Computed values

According to HSE06 on r²SCAN geometries, an O atom (bonded to 1 In, 1 Ga and 1 Zn; 2.79 Å from the defect) at an O vacancy holding two H (charge 0; as two H on metals; the missing O was bonded to 1 In and 2 Ga; nearest metals Ga at 2.0 Å, In at 2.1 Å, Ga at 2.5 Å, In at 3.0 Å and Ga at 3.4 Å) in a-In–Ga–Zn–O with cation ratio In:Ga:Zn = 2:3:1 (remark: such values missed their lab check; a learned potential made the glass) has a ¹⁷O NMR quadrupolar coupling parameter C_Q of 5.13 MHz.
According to PBEsol ΔSCF on r²SCAN geometries, a lead substitutional on gallium in wurtzite GaN [P6₃mc] (charge -1, atom: N with 3 Ga at 1.89 Å and 1 Pb at 2.41 Å, 2.4 Å from the defect) (remark: such values missed their lab check) has a N 1s core-level binding energy shift from the defect-free crystal of -1.47 eV.
According to transition-state theory on r²SCAN+rVV10, the reaction B-N + HCl → B-Cl + H-N of one molecule with one B-N bond in a-BN (sp²) (for one representative 1.44 Å B–N bond, attacked B coordinated by 3 N, leaving N by 3 B, at 110° and 119° to the breaking bond) (remark: not checked against measurements; the glass is a bond-switching model; the highest of 2 saddles; a higher saddle may lie on the way; no tunnelling or back reaction) has a log₁₀ A (pre-exponential factor A in s⁻¹, with zero-point correction, 900 °C) of 12.8.
At the r²SCAN+rVV10 level, a surface N atom (bonded to 5 Ti, and to C of the adsorbate; level with the adsorbate-free surface's top heavy atom) beside intact adsorbed CH2 on clean (100)-oriented TiN surface (adsorbate coverage of 0.86 per nm²) shows a smallest bond length d(N–Ti) of 2.19 Å, a maximum bond distance r_max(N–Ti) of 2.22 Å and a d(N–C_ads) of 1.46 Å.
At the r²SCAN ΔSCF on r²SCAN+rVV10 geometries level, an In atom (in C2H6InO; bonded to O and C, and to 2 O of the surface) of the adsorbed product of the step O-InMe2* + H2O2 → O-InMe(OMe)* + H2O (earlier: InMe3 binds at O-H and loses Me as CH4) on hydroxylated (111) surface of bixbyite-type In₂O₃ with a bridging OH coverage of 3.4 nm⁻² (adsorbate coverage of 0.56 per nm²) (remark: not checked against measurements; the product may have lower forms) shows an In 3d5/2 binding energy shift relative to In bonded to 3 C in gas-phase trimethylindium of -1.28 eV, an initial-state component of the In 3d5/2 CLS relative to In bonded to 3 C in gaseous TMIn of -0.28 eV and a ΔBE_FS of In 3d5/2 relative to In bonded to 3 C in gaseous TMIn of -1.00 eV.
At the TASK on r²SCAN geometries level, the F-43m phase of GaSb with Se-for-Sb substitution at 6.25% of the Sb positions (doping level 1.1×10²¹ cm⁻³) (non-SOC calculation, ordered array of charge-neutral dopants, undoped r2SCAN+rVV10 cell parameters) (remark: not checked against measurements; the band is ill-defined at some k-points; the Fermi level is uncertain; the sampled k-points may miss some valleys) shows a Fermi energy measured from the bottom of the conduction band of 0.779 eV.
At the HSE06 level, a gallium substitutional on silicon complexed with a tin substitutional on silicon in quartz (SiO₂) [P3₂21] (charge-state-specific ground-state geometry) (remark: the supercell may bias an open shell's anisotropy; not checked against measurements) shows a formation energy sensitivity to equibiaxial tensile strain in the (001) plane for the defect with charge 0, ∂E_form/∂ε of -76 meV/%, a lowest slope of formation energy vs. tensile strain among defect orientations, uniaxial stress along [100], charge 0 of -56 meV/% and a strain derivative of the defect formation energy for uniaxial stress along [100] (tensile strain positive), charge state 0, maximum over defect orientations of -21 meV/%.
At the r²SCAN+rVV10 level, tetragonal (P42/nmc) HfO2 with Y on 12.5% of the cation sites, Ti on 6.25% of the cation sites and compensating vacancies on 3.12% of the O sites (stress-free, one quasi-random Hf26Y4Ti2O62 cell) (remark: the tetragonal cell is distorted, and is tetragonal only on average) shows a mean Ti bond length of 1.909 Å.
At the PBEsol on HSE06 geometries level, an aluminum substitutional on hafnium complexed with an indium substitutional on hafnium in monoclinic HfO₂ [P2₁/c] (charge -1, spin 1/2, about C1 symmetry, nucleus: In with 6 O at 2.09 to 2.37 Å, part of the defect, 2.66 Å from the atom with the most spin) (remark: this charge is never the stable one; the isotropic part lacks core polarization) shows a ¹¹⁵In isotropic hyperfine constant of -23.5 MHz and an anisotropic ¹¹⁵In hyperfine interaction constant b (A∥ = a + 2b) of 4.22 MHz.
At the r²SCAN+rVV10 level, the etch step (*Ge)2GeF2 + Cl(g) → (*Ge)GeClF2 + *Ge• (Cl• breaking the Ge-Ge back bond; once the site has reacted with 1 F2) on Ge(111), with one F on each top Ge atom (1.25 nm² cell) (remark: this method missed its lab check on barriers; an adsorbed atom starts beneath the surface; no saddle was found; semilocal DFT tends to lower or remove radicals' barriers; the path was followed in a higher electronic state) shows an activation barrier from the start of the path of 0.00 eV.
According to PW6B95-D3(BJ)//ωB97X-D3(BJ), the gas-phase reaction Hf(CH₃O)₃(NH₂) + NH₃ → Hf(CH₃O)₂(NH₂)₂ + CH₃OH (remark: the same calculation in ωB97M-V missed its lab check on activation energies; the saddle lies below the separated products) has an enthalpic barrier at 298 K from infinitely separated reactants along the singlet reaction path of 31.3 kJ mol⁻¹.
According to RPBE//rev-vdW-DF2, the reaction Al(CH3CH(CH2)CH3)(dmap)* → Al(CH3CH(CH2)CH3)* + dmap* on Al-terminated Ni2Al3(10-11) (dmap: 1-dimethylamino-2-propoxide) (remark: DFT didn't follow the whole path) has an activation barrier relative to the adsorbed reactant of 0.80 eV.
At the r2SCAN level, K migration by the vacancy mechanism in TaB2 [P6/mmm] (on Ta's site, paired with a vacancy of Ta) (remark: this method missed its lab check; the ideal crystal is unstable in this method) shows a Q at fixed vacancy concentration of 6.43 eV.
According to B3LYP-D4/C-PCM with 12 explicit outer waters, the [Ti(C₆H₅O)(OH)(H₂O)₄]2+ cation in aqueous media (octahedral, singlet, ligand bound by 1 phenolic O; ligand, in any protonation state: phenolate) has an average of the Ti–O(Ar) bond lengths of 1.815 Å, a mean Ti–O(hydroxo) distance of 1.778 Å, an average Ti–OH₂ bond length of 2.082 Å, a number of H-bonds donated by the solute to the outer waters of 9 and a total number of HBs accepted from the outer solvating waters of 1.
At the HSE06 on r²SCAN geometries level, an O atom (bonded to 4 Zn; 2.71 Å from the defect) at an O vacancy holding one H (charge +1; as H on metal; the missing O was bonded to 1 Ga and 3 Zn; nearest metals Zn at 1.8 Å, Zn at 1.8 Å, Zn at 2.7 Å, Zn at 2.9 Å and Ga at 2.9 Å) in amorphous In-Ga-Zn oxide (In:Ga:Zn = 1:3:6) (remark: such values missed their lab check; a learned potential made the glass; includes a lasting rearrangement of the glass; the sign means little, as η is near 1) shows a ¹⁷O NMR quadrupolar coupling parameter C_Q of 2.61 MHz.
According to B3LYP-D4/C-PCM, the aqueous cleavage of the Si-O bond of Si(OSiH3)(OH)2-OSiH3 (a cluster model of SiO2) by OH⁻ (4 further explicit waters, etchant at 1 mol/L, associative path) (remark: this method missed its lab check) has a Gibbs free energy rise ΔG (25 °C, between the two barrier-defining points of ωB97M-V) of 79.9 kJ mol⁻¹.
According to optB88-vdW//rev-vdW-DF2, Cl elimination from adsorbed RhCl(CO)₂ to adsorbed Rh(CO)₂ on Si-terminated RhSi(011) (MnP-type, lattice axes b < a < c) carrying 7.6 I/nm² (in-plane cell area 1.58 nm²) (remark: the same calculation in rev-vdW-DF2 missed its lab check on clean surfaces' barriers; the saddle is mainly another motion than the bond's breaking) has an activation barrier relative to the adsorbed reactant of 1.17 eV.
According to r²SCAN+rVV10//rev-vdW-DF2, Si atom adsorbed on Ru(0001) at a Si precoverage of 11.8 nm⁻² (in-plane cell area 1.02 nm²) (remark: the same calculation in rev-vdW-DF2 missed its lab check on clean surfaces; the layer has a lower arrangement that the search missed) has a formation energy with SiH₄(g) and H₂(g) as reference states of -0.89 eV and an E_ads − E_ads(clean surface), positive if weaker of 0.41 eV.
At the r²SCAN+rVV10 on r²SCAN geometries level, interstitial Rh in amorphous Nb₂O₅ (in charge state 0, mean value across supercells) (remark: not checked against measurements; a learned potential made the glass) shows a migration barrier over 10 Å from the lowest-energy site of 1.30 eV.
According to HSE06, an aluminum substitutional on zirconium complexed with a tungsten substitutional on hafnium in Hf1 O4 Zr1 [Pc] (polar orthorhombic phase, Hf and Zr in alternate (001) planes, charge +2, spin 1/2, about C1 symmetry, nucleus: Zr with 7 O at 2.05 to 2.53 Å, 2.53 Å from the atom with the most spin) (remark: the isotropic part lacks core polarization) has a b(⁹¹Zr) (axial hf coupling, A∥ = a + 2b) of -0.71 MHz.
At the rev-vdW-DF2 level, an ordered monolayer of the carboxylic acid C7HF5O2 (R-COOH → RCOO* + H*, R = pentafluorophenyl, H* on a surface anion) on clean rutile TiO₂(110) slab (2.61 molecules/nm², 1 per cell) (remark: this kind of calculation missed its lab check; sensitive to the slab's thickness; such tilts were far too large) shows a chain tilt with respect to the substrate normal of 7 deg.
According to RPBE//rev-vdW-DF2, adsorbed CH₂C(O)CCHCHC on Pt(111) (remark: the same calculation in rev-vdW-DF2 missed its lab check) has a formation energy relative to CH₄(g), H₂O(g) and H₂(g) of 9.23 eV.
At the ωB97X-D3(BJ) level, the gas-phase oxidative addition Pt(CH2CHCH2)2 + N2H4 → Pt(CH2CHCH2)2(NH2)2 (remark: spin-contaminated) shows an activation entropy at 298 K and 1 bar relative to the separated reactants on the singlet surface of -151.9 J/(mol K) and a zero-point energy correction to the activation enthalpy from separated reactants (singlet pathway) of -5.7 kJ mol⁻¹.
According to B3LYP-D4/C-PCM, the transition state in the aqueous oxidation of the Si-Si bond of SiH(SiH3)(OH)-SiH3 (a cluster model of silicon) by ClO⁻ (3 further explicit waters, etchant at 1 mol/L, one-step oxidation; at this point: 2 Si-O bonds form, Si-Si breaks and O-Cl breaks) has a distance between the central Si and the leaving Si of 2.356 Å, an absolute value of the imaginary frequency of 106 cm-1, an internuclear distance of the nascent Si–O bond of 2.303 Å and a forming bond–leaving group bond angle of 81 deg.